Simulation summary

Calculations on Y8Ge5As (I-4) with r2SCAN yield a shear modulus G of 42.6 GPa, a Young's modulus E of 107 GPa, a Poisson ratio of 0.25, a crystal density of 5.56 g cm⁻³, a bulk modulus −V(∂P/∂V) of 72.5 GPa and an AU of 0.22.